| formula | case | method | remark | ΔE_B(O 1s, initial state) with respect to the pristine-film O average [eV] | initial-state O 1s core-level binding energy shift relative to the same atom in the defect-free structure [eV] |
|---|---|---|---|---|---|
| amorphous form of InGaZnO4 | O atom (bonded to 1 In, 1 Ga and 2 Zn; 3.75 Å from the defect) at interstitial H (charge +1; as a hydroxyl; nearest metals Zn at 2.5 Å, In at 2.6 Å, Ga at 3.0 Å, In at 3.0 Å and In at 3.2 Å) | r²SCAN | not checked against measurements; a learned potential made the glass; includes a lasting rearrangement of the glass; without the cell's charged background, about 0.2 eV higher per unit of positive charge; with the core hole its sign may differ | 0.57 | -0.08 |
| amorphous form of Ga2O3 | O atom (bonded to 3 Ga; 2.44 Å from the defect) at an O vacancy holding one H (charge -1; as H on metal; the missing O was bonded to 4 Ga; nearest metals Ga at 1.9 Å, Ga at 2.1 Å, Ga at 2.2 Å, Ga at 2.3 Å and Ga at 3.2 Å) | r²SCAN | not checked against measurements; a learned potential made the glass; metals trap two of the electrons, and in HSE06 such forms are almost never as stable as charge +1; without the cell's charged background, about 0.2 eV higher per unit of positive charge; with the core hole its sign may differ | -0.33 | -0.05 |
| a-InGaZnO (In:Ga:Zn = 1:3:2) | O atom (bonded to 2 Ga and 1 Zn; 3.60 Å from the defect) at interstitial H (charge +1; as a hydroxyl; nearest metals Ga at 2.4 Å, Ga at 2.5 Å, Ga at 2.5 Å, Ga at 2.7 Å and In at 3.2 Å) | r²SCAN | not checked against measurements; a learned potential made the glass; without the cell's charged background, about 0.2 eV higher per unit of positive charge; with the core hole its sign may differ | 0.21 | 0.22 |
| a-InGaZnO (In:Ga:Zn = 3:1:1) | O atom (bonded to 2 In and 2 Zn; 3.37 Å from the defect) at interstitial H (charge +1; as a hydroxyl; nearest metals In at 2.4 Å, In at 2.8 Å, Zn at 2.8 Å, In at 2.8 Å and In at 2.9 Å) | r²SCAN | not checked against measurements; a learned potential made the glass; without the cell's charged background, about 0.2 eV higher per unit of positive charge; with the core hole its sign may differ | -0.05 | 0.10 |
| amorphous Ga-Zn-O with Ga:Zn = 1:1 | O atom (bonded to 1 Ga and 2 Zn; 3.54 Å from the defect) at an O vacancy (charge +2; the missing O was bonded to 1 Ga and 3 Zn; nearest metals Ga at 2.1 Å, Zn at 2.2 Å, Zn at 2.2 Å, Zn at 2.2 Å and Ga at 3.0 Å) | r²SCAN | not checked against measurements; a learned potential made the glass; includes a lasting rearrangement of the glass; without the cell's charged background, about 0.2 eV higher per unit of positive charge; with the core hole its sign may differ | -0.83 | -0.56 |
| a-InGaZnO (In:Ga:Zn = 2:1:1) | O atom (bonded to 3 In and 1 Ga; 2.60 Å from the defect) at an O vacancy holding two H (charge +2; as one H on metal and a hydroxyl; the missing O was bonded to 3 In and 1 Zn; nearest metals Zn at 1.8 Å, In at 2.1 Å, In at 2.4 Å, In at 2.4 Å and Ga at 3.8 Å) | r²SCAN | not checked against measurements; a learned potential made the glass; without the cell's charged background, about 0.2 eV higher per unit of positive charge; with the core hole its sign may differ | 0.69 | 0.34 |
| a-InGaZnO (In:Ga:Zn = 3:1:2) | O atom (bonded to 1 In, 1 Ga and 1 Zn; to 2 In, 1 Ga and 1 Zn without the defect; 3.43 Å from the defect) at interstitial H (charge -1; as a hydroxyl; nearest metals Zn at 2.3 Å, In at 2.4 Å, In at 2.7 Å, In at 2.8 Å and In at 3.0 Å) | r²SCAN | not checked against measurements; a learned potential made the glass; metals trap two of the electrons, and in HSE06 such forms are almost never as stable as charge +1; includes a lasting rearrangement of the glass; without the cell's charged background, about 0.2 eV higher per unit of positive charge; with the core hole its sign may differ | 0.35 | 0.25 |
| amorphous form of In2O3 | O atom (bonded to 4 In; 3.17 Å from the defect) at an O vacancy holding two H (charge +2; as one H on metal and a hydroxyl; the missing O was bonded to 4 In; nearest metals In at 2.0 Å, In at 2.3 Å, In at 2.4 Å, In at 3.0 Å and In at 3.7 Å) | r²SCAN | not checked against measurements; a learned potential made the glass; without the cell's charged background, about 0.2 eV higher per unit of positive charge; with the core hole its sign may differ | -0.11 | -0.02 |
| amorphous In-Ga-Zn oxide (In:Ga:Zn = 2:2:1) | O atom (bonded to 1 In and 2 Ga; 3.97 Å from the defect) at interstitial H (charge -1; as H on metal; nearest metals Zn at 1.7 Å, Ga at 1.7 Å, Ga at 3.1 Å, Ga at 3.4 Å and Zn at 3.5 Å) | r²SCAN | not checked against measurements; a learned potential made the glass; usually not the lowest form at this charge; without the cell's charged background, about 0.2 eV higher per unit of positive charge; with the core hole its sign may differ | 0.31 | 0.08 |